{"formula": "Al3Na4HSi3O12", "sg": "P-43n", "xc": "r²SCAN", "shear modulus G [GPa]": 32, "E [GPa]": 77}
{"formula": "hafnium germanide (Hf4Ge3)", "sg": "I-43d", "xc": "r²SCAN", "shear modulus G [GPa]": 71, "E [GPa]": 183}
{"formula": "ordered CuGaTe1.5S0.5", "sg": "C2", "xc": "r²SCAN+rVV10", "shear modulus G [GPa]": 30, "E [GPa]": 79}
{"formula": "manganese niobium nitride (MnNb35N18)", "sg": "Cm", "xc": "r²SCAN", "shear modulus G [GPa]": 128, "E [GPa]": 330}
{"formula": "Gd2Ir3Si", "sg": "R-3m", "xc": "r²SCAN", "shear modulus G [GPa]": 69, "E [GPa]": 184}
{"formula": "VSb2I2", "sg": "R-3m", "xc": "r²SCAN+rVV10", "shear modulus G [GPa]": 13, "E [GPa]": 32}
{"formula": "Ti3Au3C2", "sg": "P63/mmc", "xc": "r²SCAN", "shear modulus G [GPa]": 69, "E [GPa]": 183}
{"formula": "lithium copper oxide (LiCu2O4)", "sg": "Fd-3m", "xc": "r²SCAN", "shear modulus G [GPa]": 54, "E [GPa]": 143}
{"formula": "MgBe2N2", "sg": "P-3m1", "xc": "r²SCAN+rVV10", "shear modulus G [GPa]": 184, "E [GPa]": 423}
{"formula": "sodium indium vanadium oxide (Na3In2V3O12)", "sg": "Ia-3d", "xc": "r²SCAN", "shear modulus G [GPa]": 37, "E [GPa]": 96}
{"formula": "intermetallic Ca3Ir3In", "sg": "Cmcm", "xc": "r²SCAN", "shear modulus G [GPa]": 34, "E [GPa]": 90}
{"formula": "MoBS3", "sg": "P-3m1", "xc": "r²SCAN+rVV10", "shear modulus G [GPa]": 42, "E [GPa]": 102}
{"formula": "potassium tungsten oxide (K4W3O10)", "sg": "I4/mmm", "xc": "r²SCAN", "shear modulus G [GPa]": 75, "E [GPa]": 189}
{"formula": "Sc4C3", "sg": "I-43d", "xc": "r²SCAN", "shear modulus G [GPa]": 70, "E [GPa]": 176}
{"formula": "MgZnVO4", "sg": "Imma", "xc": "r²SCAN", "shear modulus G [GPa]": 77, "E [GPa]": 202}
{"formula": "gold gallium sulfide (AuGaS2)", "sg": "Ibam", "xc": "r²SCAN+rVV10", "shear modulus G [GPa]": 18, "E [GPa]": 47}
{"formula": "CeMgSc4Nb6O24", "sg": "P-1", "xc": "r²SCAN", "shear modulus G [GPa]": 60, "E [GPa]": 160}
{"formula": "MoVZn2RbO8", "sg": "P-1", "xc": "r²SCAN", "shear modulus G [GPa]": 23, "E [GPa]": 55}
{"formula": "scandium titanium tantalum carbide (Sc12Ti12Ta8C31)", "sg": "Pm-3m", "xc": "r²SCAN", "shear modulus G [GPa]": 173, "E [GPa]": 418}
{"formula": "cadmium tin arsenide (CdSnAs4)", "sg": "Pnma", "xc": "r²SCAN+rVV10", "shear modulus G [GPa]": 15, "E [GPa]": 38}
{"formula": "manganese indium nitride (Mn2InN)", "sg": "P6_3/mmc", "xc": "r²SCAN", "shear modulus G [GPa]": 46, "E [GPa]": 118}
{"formula": "PbSbF7", "sg": "P21/c", "xc": "r²SCAN", "shear modulus G [GPa]": 9, "E [GPa]": 23}
{"formula": "intermetallic Mg14InPb", "sg": "P4/mmm", "xc": "r²SCAN", "shear modulus G [GPa]": 21, "E [GPa]": 54}
{"formula": "Heusler SnHfRu2", "sg": "Fm-3m", "xc": "r²SCAN+rVV10", "shear modulus G [GPa]": 126, "E [GPa]": 319}